DFT results

formula	symmetry	system	theory	remark	magnetic moment per atom [μB per atom]
Pd2Co13	P-1	-	GGA-PBEsol	-	1.5
Fe2Co7Pt3	Cm	on the lattice of Fe2Co7Ni3	HSE	-	1.7
Gd3NiAl3Ge2	P-62m	-	GGA-PBEsol	-	2.4
Co3Ni	I4/mmm	+2% uniaxial strain along [110]	r²SCAN	-	1.5
VSe2	R-3m	on the lattice of SnSe2	r2SCAN+D3(BJ)	-	0.4
Co2Cu3Ni3	Pm	-	r²SCAN	-	0.7
TaMoCo4Al2	P4/mmm	+0.75% biaxial strain in the (001) plane	GGA-PBEsol	-	0.6
MgV2S4	Fd-3m	-	GGA-PBEsol	-	0.6
Os4FeGa5	P4/mmm	+1.6% biaxial strain in the (110) plane	GGA-PBEsol	-	0.1
FePdB2	Imma	spins alternating (110) planes	r²SCAN	-	0.0
ErZrBi	P4/nmm	-	r2SCAN+SOC	-	0.9
CoPt6In	P4/mmm	-1% biaxial strain in the (001) plane	r²SCAN	not the ground state	0.4
Hf2FeCo6	C2/m	+3% biaxial strain in the (010) plane	r²SCAN	-	1.2
FeCo3Al2	P4/mmm	+1% uniaxial strain along [001]	r²SCAN	-	0.9
VPtSe2Te2	-	nanosheet, on the lattice of TaPtSe2Te2	r²SCAN	-	0.2
La2NiO4	I4/mmm	-	r²SCAN	not the ground state	0.3